Simulation summary

Within r2SCAN meta-GGA, a neutral Sc-on-Sb antisite (ScSb) in Ba2Sc2Sb2P in #139 (calculated in a cell of 35 atoms) is found to have an average DOS within approximately ±0.4 eV of the Fermi level of 0.848 states/eV per atom.
Substitutional Co on the Ni site (CoNi) in Sc3Ni2Ga in #123 (1-in-8 replacement) was studied in HISS, where its average DOS within approximately ±0.4 eV of the Fermi level equals 0.432 states/eV per atom.
A neutral C interstitial in Co4NiCu in R3 (24-atom cell) was studied in HSE06 hybrid DFT (remark: doubtful: the cells may be in different spin or electronic states, so their differences needn't come from the stated change), where its average DOS within approximately ±0.4 eV of the Fermi level equals 0.235 states/eV per atom, its near-EF spin polarization equals -17.31 %, its total spin magnetic moment of the cell equals 34.03 μB and its maximum atom-resolved spin moment equals 2.156 μB.
Within HSE06 hybrid DFT, Zr2TiC2 in #12 is found to have an average DOS within approximately ±0.4 eV of the Fermi level of 0.310 states/eV per atom.
Within r2SCAN+SOC, a neutral Nb vacancy (next to 4 Nb and 4 W) in Nb5W in Cmmm (24-atom cell) is found to have an average DOS within approximately ±0.4 eV of the Fermi level of 1.134 states/eV per atom.
Within r2SCAN meta-GGA, Mg14MnBi in #187 is found to have an average DOS within approximately ±0.4 eV of the Fermi level of 0.430 states/eV per atom, a near-EF spin polarization of -18.37 % and a maximum atom-resolved spin moment of 4.385 μB.
A neutral C interstitial (C(i)) in La3ScSn12 in #123 (calculated in a cell of 32 atoms) was studied in v2-sregTM, where its average DOS within approximately ±0.4 eV of the Fermi level equals 0.545 states/eV per atom.
Ba2LiAg3In2Ge2 in Pmm2 was studied in GGA-PBEsol, where its average DOS within approximately ±0.4 eV of the Fermi level equals 0.550 states/eV per atom and its ΔE_mix vs. P-4m2 Ba2LiAg3In4 and P-4m2 Ba2LiAg3Ge4 equals 5.096 meV per atom.